DFT results

| formula | system | functional | remark | reaction energy ΔE for host + Ag(s) → Ag-substituted host + Si(s) [eV] |
|---|---|---|---|---|
| silver replacing one silicon atom 4.6 Å beneath the C54-phase TiSi₂(131) surface terminated by silicon and titanium | a < b < c setting | BEEF-vdW on rescaled rev-vdW-DF2 geometries | the same calculation in rev-vdW-DF2 missed its lab check on pure metals | 2.48 |